Simulation summary

compound; symmetry; functional; remark; E_mix (ref. Fe3Pd5 and Fe3Ni5, both Cmmm) [meV atom⁻¹]
Pd2Ni3Fe3; Cmmm; WC; doubtful: it includes the strain energy of another functional's geometry; 33.02